Simulation summary

binary-encounter-Bethe (BEB) theory on Hartree-Fock orbitals with an ωB97M-V threshold run on gaseous WF5(NHtBu), name: (tert-butylamido)pentafluorotungsten (remark: not checked against measurements; Hartree-Fock's electronic state may differ from DFT's) finished: electron-impact TICS at 12 eV = 0.158 Å², electron-impact TICS at 15 eV = 0.620 Å², electron-impact TICS at 20 eV = 3.19 Å², electron-impact TICS at 30 eV = 9.35 Å², electron-impact TICS at 50 eV = 15.8 Å², electron-impact TICS at 70 eV = 18.2 Å²
binary-encounter-Bethe (BEB) theory on Hartree-Fock orbitals with an ωB97M-V threshold run on gaseous SF4Cl, name: chlorotetrafluorosulfur (remark: not checked against measurements) finished: electron-impact TICS at 12 eV = 0.0489 Å², electron-impact TICS at 15 eV = 0.375 Å², electron-impact TICS at 20 eV = 1.42 Å², electron-impact TICS at 30 eV = 4.02 Å², electron-impact TICS at 50 eV = 7.07 Å², electron-impact TICS at 70 eV = 8.30 Å²